Simulation summary

amorphous InGaZnO4 generated with a cooling rate of 270 K/ps, O atom (bonded to 1 Ga and 3 Zn; 2.51 Å from the defect) at interstitial H (charge -1; as H on metal; nearest metals Ga at 1.8 Å, Zn at 1.8 Å, Zn at 2.0 Å, Ga at 2.7 Å and In at 3.5 Å) by r²SCAN (remark: such values missed their lab check; a learned potential made the glass; usually not the lowest form at this charge) => ¹⁷O quadrupole coupling constant (C_Q) -3.95 MHz, quadrupole asymmetry parameter η 0.42